Simulation summary

Crystal; Space group; System; Functional; Remark; Result
MgO(100)/Li₃NbO₄(100) interface; -; -; r²SCAN+rVV10 with HSE06 band edges; -; "VBO (MgO relative to Li₃NbO₄) 0.711 eV; CBO (MgO relative to Li₃NbO₄) 1.92 eV"
solid solution of molybdenum in aluminum at a temperature of 550 K; -; -; DFT (r2SCAN); -; solute misfit volume -2.62 Å³
NiAl(111) deposited on Sr₂GeSe₄(100); -; -; r²SCAN+rVV10; -; "shortest film–substrate distance 2.28 Å; interface dipole 1.64 eV"
PdGe(111) deposited on BaMgF₄(010); -; -; r²SCAN+rVV10; -; "shortest film–substrate distance 2.36 Å; interface dipole 0.350 eV"
ZrO₂–Ag₃Sn interface; -; -; DFT (r2SCAN); a learned potential made the glass; "vacuum WF of the gate electrode with the dielectric removed 4.21 eV; unrelaxed Wad 0.494 J m-2"
β-Al0.25In0.5Ga1.25O3/β-In0.25Ga1.75O3 on β-Al0.25In0.5Ga1.25O3(010); -; -; a dielectric-dependent hybrid + SOC; -; "CBO (β-In₀.₂₅Ga₁.₇₅O₃ relative to β-Al₀.₂₅In₀.₅Ga₁.₂₅O₃) 0.00547 eV; calculated Eg(β-Al₀.₂₅In₀.₅Ga₁.₂₅O₃) 4.54 eV; calculated Eg(β-In₀.₂₅Ga₁.₇₅O₃) 4.65 eV"
SrTe(100) deposited on Ag₂O(100), fit 2; -; -; r²SCAN+rVV10; -; "shortest film–substrate distance 2.32 Å; interface dipole -1.23 eV"
KMgH₃(100)/GaAs(100) interface, fit 2; -; -; r²SCAN+rVV10 with HSE06 band edges; -; "VBO (KMgH₃ relative to GaAs) -1.27 eV; CBO (KMgH₃ relative to GaAs) 1.04 eV"
InGaAs₂(100) [zincblende (110)]/Sb₂Se₃(100) interface; -; -; r²SCAN+rVV10 with HSE06 band edges; -; "VBO (InGaAs₂ relative to Sb₂Se₃) 1.23 eV; CBO (InGaAs₂ relative to Sb₂Se₃) 0.451 eV"
FeAsTe; P2₁/c, #14; (100) surface, spin polarization neglected; DFT (r2SCAN); -; surface energy γ 0.8 J m-2
Cu(111) deposited on HgF₂(111); -; -; r²SCAN+rVV10; -; "shortest film–substrate distance 2.05 Å; interface dipole -1.39 eV"
Pm-3m TlBr(100) on I-4 Cu2ZnSnS4(001), fit 2; -; -; r²SCAN+rVV10; -; "W_sep 0.494 J m-2; shortest film–substrate distance 2.39 Å; interface dipole -1.36 eV"
CuGe₂As₃; Cc, #9; -; r²SCAN+rVV10; -; atomic volume 22 Å³/atom
Pmmn Cu3Sn(100) on P42/mnm TaO2(110), fit 4; -; -; r²SCAN+rVV10; -; "W_sep 1.05 J m-2; shortest film–substrate distance 2.08 Å; contact potential Vc 1.27 eV"
Ag(111) deposited on Sc₂S₃(001); -; -; r²SCAN+rVV10; this method failed a lab check: work of separation; W_sep 0.856 J m-2
LaGe on SiGe(110); -; -; r²SCAN with HSE06 band edges; -; "n-type barrier height 0.700 eV; p-type barrier height 0.334 eV"
ScGe(010) deposited on rhombohedral BaTiO₃(112̄0); -; -; r²SCAN+rVV10; -; "shortest film–substrate distance 1.96 Å; interface dipole -0.721 eV"
Sc4C2S; R-3m; -; DFT (r2SCAN); the crystal is unstable; energy liberated by reaction with solid Al 1.39 eV per Al atom
ScAs(100) deposited on BaO(100), fit 2; -; -; r²SCAN+rVV10; this method failed a lab check: work of separation; W_sep 0.706 J m-2
intermetallic SrTa₂Ir₂; I4/mmm, #139; -; DFT (r2SCAN); -; "shear modulus G 60 GPa; modulus of elasticity 157 GPa"
interface of CdS₀.₆₂₅Se₀.₃₇₅ with InP on InP(110); -; -; HSE06 + SOC; -; "VBO (CdS₀.₆₂₅Se₀.₃₇₅ relative to InP) -0.599 eV; calculated Eg(CdS₀.₆₂₅Se₀.₃₇₅) 1.75 eV; calculated Eg(InP) 1.38 eV"
P4/mmm CoPt(001) on Pna21 MgGeN2(010); -; -; r²SCAN+rVV10; this method failed a lab check: work of separation; W_sep 2.47 J m-2
Al₂O₃–La₃Mg interface; -; -; DFT (r2SCAN); a learned potential made the glass; vacuum WF of the gate electrode with the dielectric removed 2.69 eV
tetragonal ZrO₂(001)/Ba₄Sb₂O(001) interface; -; -; r²SCAN+rVV10 with HSE06 band edges; -; "VBO (ZrO₂ relative to Ba₄Sb₂O) -3.74 eV; CBO (ZrO₂ relative to Ba₄Sb₂O) 0.995 eV"